Task: estimate the r²SCAN result for Ag₃Bi₅I₁₂ (R3, No. 146) (nonmagnetic calculation).
Answer: theoretical direct gap Eg^dir 1.83 eV

Task: estimate the HSE result for NaSrBi (P4/nmm, No. 129).
Answer: theoretical direct gap Eg^dir 0.64 eV